Calculated properties

| Crystal | Space group | Theory | Permittivity at 633 nm (ε1) | Permittivity at 633 nm (ε2) |
|---|---|---|---|---|
| Mn₂CoPd | #123 | DFT (r2SCAN) | -0.18 | 14 |
| MgAg₃Sn | #63 | DFT (r2SCAN) | -13 | 19 |
| Ca₄Mg₃Ag | #123 | DFT (r2SCAN) | -6.3 | 7.1 |
| La2MgPt4Si3 | P-4m2 | DFT (r2SCAN) | -1.6 | 12 |